r2SCAN, with faces that a learned potential relaxed and DFT didn't run on tetragonal CaSb₂O₄ [P4₂/mbc, no. 135] finished: nanoparticle formation energy ΔEf at a size of 5 nm, using slab models relaxed only with a machine-learned interatomic potential = -1.889 eV atom⁻¹
r2SCAN, with faces that a learned potential relaxed and DFT didn't run on VNiB [Pnma] finished: nanoparticle formation energy ΔEf at a size of 5 nm, using slab models relaxed only with a machine-learned interatomic potential = -0.328 eV atom⁻¹
r2SCAN, with faces that a learned potential relaxed and DFT didn't run on monoclinic Ti₁₃S₁₄ [Pm, no. 6] finished: nanoparticle formation energy ΔEf at a size of 5 nm, using slab models relaxed only with a machine-learned interatomic potential = -1.467 eV atom⁻¹
r2SCAN, with faces that a learned potential relaxed and DFT didn't run on cubic Ti₇Pt₈AlSi₈ [F4̄3m, no. 216] finished: nanoparticle formation energy ΔEf at a size of 5 nm, using slab models relaxed only with a machine-learned interatomic potential = -0.707 eV atom⁻¹